DFT results

With PBE0@PBE, we obtain for a nanosheet of Sb₂SeTe₂ (-0.75% uniaxial strain along the shortest lattice vector) (remark: doubtful) a conduction band minimum below the vacuum level of 3.77 eV. With rSCAN, we obtain for a nanosheet of GeTe (biaxial strain ε∥ = +2%) a conduction band minimum below the vacuum level of 3.54 eV. Calculations on a nanosheet of Zr₂P₂ClBr (biaxial strain ε∥ = +1%) with optB88-vdW (remark: doubtful) yield a conduction band minimum below the vacuum level of 4.19 eV. With PBE+D4, we obtain for a nanosheet of TlGaSSe (remark: doubtful) a conduction band minimum below the vacuum level of 4.42 eV. With DFT (PBEsol), we obtain for a sheet of Pb2SSe (remark: doubtful) a conduction band minimum below the vacuum level of 3.16 eV. Calculations on a sheet of Ge2S3Se with r2SCAN meta-GGA (remark: doubtful) yield a conduction band minimum below the vacuum level of 5.84 eV. With HSE06@PBE, we obtain for a nanosheet of Sb₂S₃ a conduction band minimum below the vacuum level of 3.84 eV. Calculations on a nanosheet of TiSeTe with HSE06 hybrid DFT (remark: doubtful) yield a conduction band minimum below the vacuum level of 4.95 eV. With LAK, we obtain for a nanosheet of HSnPO₃ a conduction band minimum below the vacuum level of 1.78 eV. With HSE06 hybrid DFT, we obtain for a nanosheet of Bi₂SeTe₂ a conduction band minimum below the vacuum level of 4.56 eV. With HSEsol, we obtain for a nanosheet of SnSSe (remark: doubtful) a conduction band minimum below the vacuum level of 5.64 eV. With HSE06@PBE, we obtain for a sheet of BiSb5Te9 (+1% uniaxial strain in its plane, at right angles to a shortest lattice vector) a conduction band minimum below the vacuum level of 4.27 eV. With DFT (PBEsol), we obtain for a sheet of Sn2GeMgO4 (remark: doubtful) a conduction band minimum below the vacuum level of 2.14 eV. Calculations on a nanosheet of HfSTe (biaxial strain ε∥ = +1.5%) with HSE06@PBE (remark: doubtful) yield a conduction band minimum below the vacuum level of 4.90 eV. Calculations on a sheet of Cr2F3Cl3 (+0.8% uniaxial strain in its plane, at right angles to a shortest lattice vector) with DFT (PBE) (remark: doubtful) yield a conduction band minimum below the vacuum level of 4.58 eV. With LAK, we obtain for a nanosheet of BiSbSeTe₂ (remark: doubtful) a conduction band minimum below the vacuum level of 4.42 eV.